Simulation summary

DFT-r2SCAN predicts that In2BiScO6 (space group P-6m2, no. 187) has a volume of 14 Å³ per atom. MS2 predicts that ordered cubic perovskite NbInPb2O6 has a volume of 14 Å³ per atom. DFT (LDA) predicts that VTiZrN3 (space group P3m1, no. 156) ((0001) plane strained biaxially by +2.4%) has a density of states within about 0.2 eV of the Fermi level of 0.551 states/eV per atom. rev-vdW-DF2 predicts that SnHf2SSe5 (space group P3m1, no. 156) has a volume of 25 Å³ per atom. DFT-PBEsol predicts that Rh2Cu2Zn (space group R-3m) has a volume of 13 Å³ per atom. DFT-r2SCAN gives Zn3SSeTe (space group Imm2, no. 44) a calculated smallest direct gap of 1.678 eV. PET-OMat-S (machine-learned potential) predicts that GaZnLa (space group Imma, no. 74) has a lowest optical phonon at the zone centre (negative if imaginary) of 71.72 cm⁻¹. DFT-HSE06 predicts that SnGe4C (space group Cm) (-0.5% uniaxial strain along [001]) has a calculated band gap of 0.0 eV. DFT (LDA) predicts that GeS2 (space group I-42d) (+2% biaxial strain in the (100) plane) (remark: doubtful) has a hole mass (harmonic mean over directions) of 1.164 m_e. DFT-PBEsol predicts that Ni4HfS4 (space group I-42m, no. 121) has a density of states within about 0.2 eV of the Fermi level of 0.813 states/eV per atom. optB88-vdW predicts that PdMoS4 (space group P21/c, no. 14) (constrained to the MoPdSe4 lattice) has a density of states within about 0.4 eV of the Fermi level of 0.628 states/eV per atom. DFT-PBEsol predicts that AuAgBa4O6 (space group Cmcm, no. 63) (pressure: 10 GPa) has a mean electron mass of 0.87 electron masses. r2SCAN+SOC predicts that Al2SnZnMg (space group I4mm, no. 107) has a density of states within about 0.2 eV of the Fermi level of 0.325 states/eV per atom. rev-vdW-DF2 gives C10H16N2O8Pd (space group P1, no. 1) (pressure: 0.5 GPa) a calculated smallest direct gap of 2.451 eV. DFT (LDA) predicts that MnKAs (space group P4/nmm, no. 129) (pressure: 4.5 GPa) has a net moment of 0.5 μB per atom. DFT-PBEsol gives LuHOSe (space group P21/m, no. 11) (remark: doubtful) a hole mass (harmonic mean over directions) of 0.715 m_e. mBJ predicts that Li8TeSe3O16 (space group P2) has a calculated smallest direct gap of 4.324 eV. B3PW91 gives BiLuSi2O7 (space group C2, no. 5) an onset of strong absorption (10 per μm) of 6.123 eV, a reflectance at 589 nm of 8.895 %, a refractive index at 589 nm of 1.850, an extinction coefficient at 589 nm of 0.000, a refractive index at 193 nm of 2.393 and an extinction coefficient at 193 nm of 0.394. DFT-PBEsol predicts that Mn2Fe2Pd3 (space group Imm2) (remark: doubtful) has a net moment of 0.1 μB per atom. GFN1-xTB (tight binding) gives PtNbS2Se2 (space group Pm, no. 6) (pressure: 3 GPa) (remark: doubtful: it relaxed to a cell whose proportions differ from the given one's by over 8%) a density of states within about 0.2 eV of the Fermi level of 0.623 states/eV per atom. PBEsol+D3 gives CdS (space group P63mc, no. 186) a hole mass (harmonic mean over directions) of 0.297 m_e. Experimentally, CdS (wurtzite, zincblende) has a hole mass of 0.8 m_e (300 K). DFT-HSE06 predicts that ZrSiS4 (space group I41/amd, no. 141) (pressure: 4 GPa) has a calculated band gap of 2.5 eV. DFT-PBEsol predicts that Ni2CoMo (space group P4/mmm, no. 123) has a density of states within about 0.2 eV of the Fermi level of 1.484 states/eV per atom and a mean Fermi velocity of 2.072 10⁵ m/s. LAK gives In3Ir2RuSc3 (space group P-62m, no. 189) a calculated band gap of 0.0 eV. mBJ gives In2Si2O7 (space group P21/m, no. 11) a mean electron mass of 0.43 electron masses. DFT (LDA) gives MnSrAs (space group P4/nmm, no. 129) (pressure: 4.5 GPa) a net moment of 0.6 μB per atom. PET-OMAD-S (machine-learned potential) predicts that Zr4Sr3BaO12 (space group P-42m, no. 111) ((001) plane strained biaxially by +1%) has an energy relative to the unstrained cell of 2.343 meV/atom and a mean in-plane stress, positive in tension of 2.670 GPa. rev-vdW-DF2 gives TiSnPtS6 (space group P3m1) a volume of 20 Å³ per atom. PET-OMat-S (machine-learned potential) gives Ga2Al5As7 (space group R3m) a shear modulus (Hill average) of 39.83 GPa, a Young's modulus (Hill average) of 99.11 GPa, a Poisson's ratio (Hill average) of 0.244, a Vickers hardness (empirical estimate) of 6.014 GPa, a longitudinal speed of sound in a polycrystal of 5.417 km/s and a transverse speed of sound in a polycrystal of 3.151 km/s. DFT-PBEsol predicts that SnFeH (space group Pmma) has an energy of formation of 0.2 eV per atom. TPSS predicts that Ni5Si (space group P-62m, no. 189) has a calculated band gap of 0.0 eV. DFT-PBEsol predicts that Al2BaO4 (space group P6322, no. 182) (+2.4% biaxial (0001) strain at constant perpendicular cell length) has an energy relative to the unstrained cell of 10.27 meV/atom and a mean in-plane stress, positive in tension of 4.496 GPa.